Calculated properties

Mo(CH3C(CH2)(CH3)N)((CH3)3CN)(N(CH3)2)2 adsorbed on Si-terminated tetragonal MoSi2(112) | rev-vdW-DF2 | shortest Mo–Si bond length between adsorbate and surface 3.07 angstrom | shortest bond between an Mo atom of the adsorbate and an Mo atom of the surface 3.29 angstrom | shortest C–Si bond length between adsorbate and surface 1.94 angstrom | shortest N–Si bond length between adsorbate and surface 1.88 angstrom | longest C–C bond in the adsorbed species 1.56 angstrom | maximum Mo-N bond length within the adsorbate 2.27 angstrom